[G0W0 from r2SCAN] AgBaGa [No. 198], start: r²SCAN: τ_e at 2 eV (G₀W₀) = 4.1 fs, G0W0 electron inelastic mean free path at 2 eV = 1.5 nm, G0W0 hole lifetime at 2 eV = 2.5 fs, inelastic mean free path (IMFP) of 2 eV holes from G₀W₀ = 1.0 nm, G0W0 electron inelastic mean free path at 5 eV = 0.4 nm
[G0W0 from r2SCAN] MoPt [P4/mmm]: τ_e at 2 eV (G₀W₀) = 5.6 fs, G0W0 electron inelastic mean free path at 2 eV = 2.59 nm, G0W0 electron inelastic mean free path at 5 eV = 1.3 nm, G0W0 hole lifetime at 2 eV = 8.9 fs, inelastic mean free path (IMFP) of 2 eV holes from G₀W₀ = 4.7 nm
[G0W0 from r2SCAN] Au4PdSr [No. 187]: τ_e at 2 eV (G₀W₀) = 8.07 fs, G0W0 electron inelastic mean free path at 2 eV = 6.2 nm, G0W0 electron inelastic mean free path at 5 eV = 1.2 nm, G0W0 hole lifetime at 2 eV = 17.3 fs, inelastic mean free path (IMFP) of 2 eV holes from G₀W₀ = 2.5 nm
[G0W0 from r2SCAN] SrGaGe [P63/mmc]: τ_e at 2 eV (G₀W₀) = 6.7 fs, G0W0 electron inelastic mean free path at 2 eV = 4.0 nm, G0W0 electron inelastic mean free path at 5 eV = 1.0 nm, G0W0 hole lifetime at 2 eV = 6.9 fs, inelastic mean free path (IMFP) of 2 eV holes from G₀W₀ = 2.74 nm